Simulation summary

* bare Cu(111), reaction AlEt3 → C6H14Al* + H* (by C-H scission; AlEt3 = triethylaluminium) at a full inhibitor layer of aniline (bound by aniline → C6H6N* + ½ H2; 5.4 per nm²), less one molecule per cell,, 1.48 nm² cell: r2SCAN+rVV10 (remark: not checked against measurements) transition-state energy referenced to the reactants at infinite separation 0.43 eV, ΔE‡ (from the adsorbed state) 1.15 eV, ΔE_TS, inhibited minus uninhibited surface, each at its best site 0.90 eV, reaction energy to the adsorbed products, relative to the separated reactants 0.12 eV
* wz-CoO(0001) with 5.7 bridging OH nm⁻², as a model of the native oxide on cobalt, reaction O-H* + Ru(tmm)(CO)3 → O-Ru(CO)3(tmm·H)* (Ru(tmm)(CO)3 = tricarbonyl(trimethylenemethane)ruthenium) at a full inhibitor layer of aniline (bound by aniline + OH* → C6H6N* + H2O; 3.6 per nm²), less one molecule per cell,, supercell area 1.40 nm², p_gas = 10 Pa: transition-state theory on r2SCAN+rVV10 (remark: not checked against measurements; a higher saddle may lie on the way; an unconfirmed saddle; other bonds change too; the product can fall back, so it assumes a further step that takes 1 s; with estimated vibrations) common logarithm of the net per-site reaction rate in s⁻¹ at 150 °C, competition from other reactions ignored -12.8, common logarithm of the net per-site reaction rate in s⁻¹ at 250 °C, competition from other reactions ignored -13.0, common logarithm of the net per-site reaction rate in s⁻¹ at 350 °C, competition from other reactions ignored -13.1
* Mo native oxide, modeled as a-MoO3 with 4.1 OH/nm², reaction Mo(MeCp)(CO)2(NO) → Mo(MeCp)(CO)(NO)* + CO (Mo(MeCp)(CO)2(NO) = dicarbonyl(methylcyclopentadienyl)(nitrosyl)molybdenum), supercell area 1.46 nm², p_gas = 10 Pa: transition-state theory on HSE06-D3(BJ)//r2SCAN+rVV10 (remark: r2SCAN+rVV10 missed its lab check on sticking probabilities; an upper limit; from a constrained structure, not a true saddle; its electronic state is in doubt; one patch of a glass that a learned potential made; with estimated vibrations) lg of the reactive collision probability at the surface at 250 °C -4.8
* Rh(111) (clean surface), HfCl4 adsorbed on a full inhibitor layer of aniline (bound by aniline → C6H6N* + ½ H2; 3.0 per nm²), less one molecule per cell,, supercell area 0.99 nm², p_gas = 10 Pa: transition-state theory on rev-vdW-DF2//r2SCAN+rVV10 (remark: not checked against measurements; its electronic state is in doubt; r2SCAN+rVV10's magnetism here may be an artefact; the inhibitors move aside, over an unknown barrier; with estimated vibrations) log10 θ_eq of the intact molecule at 250 °C, neglecting reactions 0.0
* hydroxylated (0001) surface of hexagonal La2O3 with 10.0 OH groups per nm², reaction [C6H6N]* + Ru(EtCp)2 → EtCp* + [C6H6N]Ru(EtCp) (Ru(EtCp)2 = bis(ethylcyclopentadienyl)ruthenium) at a full inhibitor layer of aniline (bound by aniline + OH* → C6H6N* + H2O; 3.3 per nm²), slab cell with a surface area of 1.20 nm²: optB88-vdW//r2SCAN+rVV10 (remark: not checked against measurements; from a constrained structure, not a true saddle; the slab has a lower form; the surface has many forms, and lower ones may exist) transition-state energy referenced to the reactants at infinite separation 4.53 eV, ΔE‡ (from the adsorbed state) 5.52 eV
* W(110) (clean surface), reaction TaCl5 → TaCl4* + Cl* at a full inhibitor layer of aniline (bound by aniline → C6H6N* + ½ H2; 2.7 per nm²), slab cell with a surface area of 1.48 nm²: r2SCAN+rVV10 (remark: an unconfirmed saddle) q_Bader of the reacting W atom at the transition state 0.21 e, q_Bader of the reacting Ta atom at the transition state 2.38 e, q_Bader of the reacting Cl atom at the transition state -0.66 e
* amorphous SiO2 with 4.1 OH per nm², tetrakis(dimethylamido)molybdenum adsorbed on a full inhibitor layer of bis(dimethylamino)dimethylsilane (bound by SiMe2(NMe2)2 + H* → SiC4H12N* + C2H7N; 2.1 per nm²), 1.45 nm² cell: ωB97M-V//r2SCAN+rVV10 (remark: not checked against measurements; one patch of a glass that a learned potential made; the slab has a lower form) ΔE_ads for the molecularly adsorbed state (negative = stable) -0.82 eV
* a-HfO2 (6.7 OH/nm²), reaction C7H5O2* + H* → PhCOOH at a full inhibitor layer of benzoic acid (bound by PhCOOH + OH* → C7H5O2* + H2O; 5.0 per nm²), slab cell with a surface area of 1.19 nm²: ωB97M-V//r2SCAN+rVV10 (remark: r2SCAN+rVV10 missed its lab check on layers' densities and losses; one patch of a glass that a learned potential made) E_a 1.00 eV, ΔE_rxn to the adsorbed products 0.73 eV, energy change of reaction, with the gaseous product released from the surface 2.05 eV, energy required to desorb the gaseous product 1.32 eV
* a-Al2O3 (7.2 OH/nm²), reaction O-H* + Ru(EtCp)(dmpd) → O-Ru(dmpd)* + EtCpH (Ru(EtCp)(dmpd) = (2,4-dimethylpentadienyl)(ethylcyclopentadienyl)ruthenium), supercell area 1.11 nm², p_gas = 10 Pa: transition-state theory on HSE06-D3(BJ)//r2SCAN+rVV10 (remark: r2SCAN+rVV10 missed its lab check on sticking probabilities; crowded by its periodic images; one patch of a glass that a learned potential made; the slab has a lower form) common logarithm of the net per-site reaction rate in s⁻¹ at 150 °C, competition from other reactions ignored -14.9, common logarithm of the net per-site reaction rate in s⁻¹ at 250 °C, competition from other reactions ignored -10.6, common logarithm of the net per-site reaction rate in s⁻¹ at 350 °C, competition from other reactions ignored -8.2, common logarithm of the net per-site reaction rate in s⁻¹ at 450 °C, competition from other reactions ignored -6.6
* a-Ta2O5 (4.7 OH/nm²), reaction Mo(MeCp)(CO)2(NO) → Mo(MeCp)(CO)(NO)* + CO (Mo(MeCp)(CO)2(NO) = dicarbonyl(methylcyclopentadienyl)(nitrosyl)molybdenum), slab cell with a surface area of 1.27 nm²: rev-vdW-DF2//r2SCAN+rVV10 (remark: not checked against measurements; one patch of a glass that a learned potential made; other bonds change too; the slab has a lower form) reaction energy to the adsorbed products, relative to the separated reactants 0.12 eV, ΔE, separated reactants → separated products 0.31 eV, energy required to desorb the gaseous product 0.19 eV
* Mo(110) (clean surface), reaction [C8H18O3P]* + MoO2Cl2 → Cl* + [C8H18O3P]MoO2Cl* at a full inhibitor layer of octylphosphonic acid (bound by OctPO3H2 → PC8H18O3* + ½ H2; 5.9 per nm²), supercell area 1.54 nm², p_gas = 10 Pa: transition-state theory on r2SCAN+rVV10 (remark: not checked against measurements; a structure isn't fully relaxed; from a constrained structure, not a true saddle; its electronic state is in doubt; the final products' energy is unknown; with estimated vibrations) common logarithm of the net per-site reaction rate in s⁻¹ at 250 °C, competition from other reactions ignored -40.3, common logarithm of the net per-site reaction rate in s⁻¹ at 400 °C, competition from other reactions ignored -31.6, common logarithm of the net per-site reaction rate in s⁻¹ at 550 °C, competition from other reactions ignored -26.0
* hydroxylated monoclinic ZrO2(-111), with 4.5 bridging OH per nm², carrying the product of O-H* + Ru(EtCp)(dmpd) → O-Ru(EtCp)* + Hdmpd, reaction Ru(EtCp)* + H2 → RuH(EtCp)* + H* (with that H on an atom that held the fragment), supercell area 1.33 nm², p_gas = 10 Pa: transition-state theory on optB88-vdW//r2SCAN+rVV10 (remark: not checked against measurements; a barrierless path may exist; includes a rearrangement of the surface; the adsorbed and transition states count from slightly different forms of the surface; the reference surface relaxed to a lower form; the surface rearranged as it relaxed; with estimated vibrations) Arrhenius E_a of the reaction from the adsorbed state at 250 °C 0.40 eV, log10 of the rate constant from the adsorbed state in s⁻¹ at 250 °C 8.2, log10 of the site-normalised forward rate (s⁻¹) at 250 °C, reverse step neglected -1.3